Simulation summary

(101) surface of α-cristobalite SiO2 with 4.9 Q³ silanols/nm², band of the bend of OH bonded to Si (4 modes per cell) at the reacting site after the step O-H* + SiMe3Cl → O-SiMe2Cl* + CH4, supercell cross-section 1.6 nm²
functional: r²SCAN+rVV10
remark: not checked against measurements; the product may have lower forms
IIR per cell (E ⊥ surface): 220 km/mol

Si(001)-(2×1) surface terminated with hydrogen except at the reaction site, band of the scissor of GeH2 bonded to two Si (one mode per cell) at the reacting site before the step Cl* + H* → HCl(g) (with one atom from each of two neighbouring top atoms that aren't dimerised (GeH-Cl and GeH-H); each site atom also has an outer H), supercell cross-section 2.4 nm²
functional: DFT (PBEsol)
remark: not checked against measurements
IIR per cell (E ⊥ surface): 12 km/mol